Q: What does DFT-LDA give for Rb₂YScS₄ (space group P3̄m1, #164) (remark: doubtful: it includes the strain energy of another functional's geometry)?
A: The formation energy is -1.94 eV per atom.

Q: What does CHGNet 0.3.0 (machine-learned potential) give for Cs₂MoOBr₅ (space group I4mm, #107) (-1.5% biaxial strain in the (001) plane)?
A: The volume is 36.5 Å³ per atom.

Q: What does DFT (PBEsol) give for ZrSc₂Pt₃Pd₃In₃ (space group Imm2, #44)?
A: The formation energy is -0.88 eV per atom.

Task: estimate the r2SCAN+D3(BJ) result for ZrS₂Br₂ (space group C2/m, #12) (+1% biaxial strain in the (001) plane) (remark: without LO-TO splitting).
Answer: highest zone-center phonon frequency 556 cm⁻¹